Simulation summary

## adsorbate-free Cu(111) surface, ordered monolayer of the carboxylic acid C12H22O2 (R-COOH → RCOO* + ½ H2, R = undec-10-enyl), 3.64 × 10¹⁴ molecules/cm², 1 per cell
rev-vdW-DF2 results
remark: this kind of calculation missed its lab check; such changes were mostly too negative
WF shift vs. uncoated substrate: -0.67 eV